Calculated properties

Ge3Si (R3m), (11-20) surface, 7.9 Å film, hydrogen-capped; LDA; z_max − z_min of the non-H nuclei in the slab 5.914 angstrom; smallest separation between two non-hydrogen atoms 2.372 angstrom
carbon (Fd-3m), (111) slab, 16.4 Å film, hydrogen-capped; PBEsol; z_max − z_min of the non-H nuclei in the slab 14.84 angstrom; smallest separation between two non-hydrogen atoms 1.530 angstrom
GeSi5 (I-4m2), (100) surface, 7.8 Å film, hydrogen-capped; PBE; z_max − z_min of the non-H nuclei in the slab 5.850 angstrom; smallest separation between two non-hydrogen atoms 2.359 angstrom
hexagonal diamond tin, (0001) slab, 11.4 Å film, hydrogen-capped; r2SCAN; z_max − z_min of the non-H nuclei in the slab 8.451 angstrom; smallest separation between two non-hydrogen atoms 2.821 angstrom
Si2GeSn (P3m1), (11-20) slab, 8.2 Å film, hydrogen-capped; PBE; z_max − z_min of the non-H nuclei in the slab 6.371 angstrom; smallest separation between two non-hydrogen atoms 2.420 angstrom
SnGe (P3m1), (11-20) surface, 8.6 Å film, hydrogen-capped; PBEsol; z_max − z_min of the non-H nuclei in the slab 6.891 angstrom; smallest separation between two non-hydrogen atoms 2.464 angstrom
zinc-blende tin carbide (F-43m), (110) slab, 7.1 Å film, hydrogen-capped; PBEsol; z_max − z_min of the non-H nuclei in the slab 5.324 angstrom; smallest separation between two non-hydrogen atoms 2.156 angstrom
diamond-cubic Ge (Fd-3m), (001) surface, 4.3 Å film, hydrogen-capped; PBE; z_max − z_min of the non-H nuclei in the slab 2.777 angstrom; smallest separation between two non-hydrogen atoms 2.465 angstrom
SiGe (Amm2), (010) surface, 13.9 Å film, hydrogen-capped; PBE; z_max − z_min of the non-H nuclei in the slab 11.90 angstrom; smallest separation between two non-hydrogen atoms 2.364 angstrom
SnSiGe2 (Fmm2), (010) slab, 4.9 Å film, hydrogen-capped; PBEsol; z_max − z_min of the non-H nuclei in the slab 3.542 angstrom; smallest separation between two non-hydrogen atoms 2.418 angstrom
GeSiC2 (I-42d), (110) surface, 11.1 Å film, hydrogen-capped; PBE; z_max − z_min of the non-H nuclei in the slab 9.540 angstrom; smallest separation between two non-hydrogen atoms 1.872 angstrom
Ge3Sn (P21/m), (010) slab, 4.1 Å film, hydrogen-capped; PBEsol; z_max − z_min of the non-H nuclei in the slab 2.221 angstrom; smallest separation between two non-hydrogen atoms 2.429 angstrom
wurtzite silicon carbide, (10-10) slab, 16.0 Å film, hydrogen-capped; r2SCAN; z_max − z_min of the non-H nuclei in the slab 14.15 angstrom; smallest separation between two non-hydrogen atoms 1.869 angstrom
SiSn (R-3m), (0001) slab, 13.7 Å film, hydrogen-capped; LDA; z_max − z_min of the non-H nuclei in the slab 10.83 angstrom; smallest separation between two non-hydrogen atoms 2.331 angstrom
GeSi3 (C2/m), (100) slab, 19.0 Å film, hydrogen-capped; PBEsol; z_max − z_min of the non-H nuclei in the slab 16.58 angstrom; smallest separation between two non-hydrogen atoms 2.344 angstrom
Si5C (I-4m2), (100) slab, 3.6 Å film, hydrogen-capped; PBEsol; z_max − z_min of the non-H nuclei in the slab 2.797 angstrom; smallest separation between two non-hydrogen atoms 1.899 angstrom